Calculated properties

We ran ωB97M-V//ωB97X-D3(BJ) on Co(acac)2 + SiH2I2 → Co(acac)I + SiH2IOC(CH3)(CHC(CH3)(O)) (gas phase) (acac: acetylacetonate) (remark: not checked against measurements) and found that its transition-state enthalpy at 298 K relative to the separated reactants, quartet path, step 1 of 2 is -2.6 kJ/mol.

When the gas-phase ligand exchange Rh(EtCp)(CO)2 + Al(CH3)3 → Rh(CH3)(CO)2 + Al(EtCp)(CH3)2 is calculated with PW6B95-D3(BJ)//ωB97X-D3(BJ) (remark: not checked against measurements; one step's saddle wasn't found in DFT), the enthalpy of the singlet transition state for step 1 of 2 relative to the separated reactants at 298 K is 74.4 kJ/mol.

We ran PBE0-D3(BJ)//ωB97X-D3(BJ) on the gas-phase oxidative addition Rh(MeCp) + CH4 → RhH(MeCp)(CH3) (remark: the same calculation in ωB97M-V missed its lab check on activation energies; DFT didn't confirm the whole path) and found that its enthalpy of the activated complex at 298 K relative to the separated-reactant asymptote (triplet route, elementary step 2 of 2) is 11.2 kJ/mol.

We ran PBE0-D3(BJ)//ωB97X-D3(BJ) on the gas-phase ligand exchange ReF6 + AlH3 → ReHF5 + AlH2F (remark: not checked against measurements; strong spin-orbit coupling is left out) and found that its transition-state enthalpy at 298 K relative to the separated reactants, doublet path, step 2 of 2 is -106.1 kJ/mol.

We ran ωB97M-V//ωB97X-D3(BJ) on the gas-phase silylation Pt(CH3)2(cod) + SiHCl3 → Pt(SiCl3)(CH3)(cod) + CH4 (cod: 1,5-cyclooctadiene) (remark: not checked against measurements) and found that its enthalpy of the singlet transition state for step 1 of 2 relative to the separated reactants at 298 K is 54.8 kJ/mol.

We ran r²SCAN-D4//ωB97X-D3(BJ) on the gas-phase abstraction HfI4 + SiCl3 → HfI3 + SiCl3I (remark: the same calculation in ωB97M-V missed its lab check on activation energies; the saddle lies below the separated products; part of the path wasn't followed, so the barrier may be higher; strong spin-orbit coupling is left out) and found that its transition-state enthalpy at 298 K (relative to the separated reactants, doublet path) is 18.7 kJ/mol.

We ran r²SCAN-D4//ωB97X-D3(BJ) on the gas-phase ligand exchange MoCp2Cl2 + SiH3N(CH3)2 → Mo(N(CH3)2)Cp2Cl + SiH3Cl (remark: not checked against measurements; part of the path wasn't followed, so the barrier may be higher) and found that its enthalpy of the singlet transition state for step 1 of 2 relative to the separated reactants at 298 K is 137.3 kJ/mol.

We ran PW6B95-D3(BJ)//ωB97X-D3(BJ) on the O-transfer channel of the gas-phase RhCl(PF3)2 + N2O reaction leading to RhOCl(PF3)2 + N2 (remark: the same calculation in ωB97M-V missed its lab check on activation energies; a lower saddle may exist; part of the path wasn't followed, so the barrier may be higher; a far lower saddle may exist) and found that its ΔH‡ (298 K, triplet path, relative to separated reactants) is 164.2 kJ/mol.

We ran PBE0-D3(BJ)//ωB97X-D3(BJ) on the gas-phase insertion Ru(CH3)Cp(CO)2 + SiF2 → Ru(SiF2CH3)Cp(CO)2 (remark: the same calculation in ωB97M-V missed its lab check on activation energies; one step's saddle wasn't found in DFT) and found that its enthalpy of the singlet transition state for step 1 of 2 relative to the separated reactants at 298 K is 61.2 kJ/mol.

When the gas-phase ligand exchange NbCp(CO)4 + AlCl3 → NbCl(CO)4 + AlCpCl2 is calculated with r²SCAN-D4//ωB97X-D3(BJ) (remark: not checked against measurements; one step's saddle wasn't found in DFT), the enthalpy of the singlet transition state for step 1 of 2 relative to the separated reactants at 298 K is 45.9 kJ/mol.

We ran PW6B95-D3(BJ)//ωB97X-D3(BJ) on the gas-phase ligand exchange HfCl4 + SiF4 → HfCl3F + SiClF3 (remark: not checked against measurements; part of the path wasn't followed, so the barrier may be higher) and found that its H(TS) − ΣH(isolated reactants) at 298 K for the singlet path is 61.4 kJ/mol.

When the gas-phase protolysis Ta(CH3)3Cl2 + N2H4 → Ta(NH2NH)(CH3)3Cl + HCl is calculated with ωB97M-V//ωB97X-D3(BJ) (remark: this method missed its lab check on activation energies; one step's saddle wasn't found in DFT), the enthalpy of the singlet transition state for step 2 of 2 relative to the separated reactants at 298 K is -3.2 kJ/mol.

When the gas-phase ligand exchange MoH2(EtCp)2 + AlH3 → MoH3(EtCp) + AlH2(EtCp) is calculated with PBE0-D3(BJ)//ωB97X-D3(BJ) (remark: not checked against measurements), the enthalpy of the singlet transition state for step 2 of 2 relative to the separated reactants at 298 K is -0.3 kJ/mol.

When the gas-phase ligand exchange Mo((CH3)3CN)2(N(CH3)2)2 + BH3 → MoH((CH3)3CN)2(N(CH3)2) + BH2N(CH3)2 is calculated with PW6B95-D3(BJ)//ωB97X-D3(BJ) (remark: not checked against measurements), the enthalpy of the singlet transition state for step 2 of 2 relative to the separated reactants at 298 K is -113.2 kJ/mol.

We ran PW6B95-D3(BJ)//ωB97X-D3(BJ) on the gas-phase reaction Ru(C2H5)Cp(CO)2 + Si(OH)(OSiH3)3 → Ru(C2H5)(OH)(CO)2 + Si(OSiH3)3(cyclo[CHCHCHCHCH]) (second reactant: a molecular model of a lone silanol; surface modeled: silica) (remark: not checked against measurements; another of the model's groups binds in the highest saddle, which may lie too low) and found that its enthalpy of the singlet transition state for step 1 of 2 relative to the separated reactants at 298 K is 152.1 kJ/mol.

When the gas-phase protolysis Ni(Me-amd)2 + HI → Ni(Me-amd)I + HMe-amd (HMe-amd: N,N'-dimethylacetamidine, Me-amd: N,N'-dimethylacetamidinate) is calculated with r²SCAN-D4//ωB97X-D3(BJ) (remark: the same calculation in ωB97M-V missed its lab check on activation energies; spin-contaminated), the enthalpy of the singlet transition state for step 2 of 2 relative to the separated reactants at 298 K is -77.9 kJ/mol.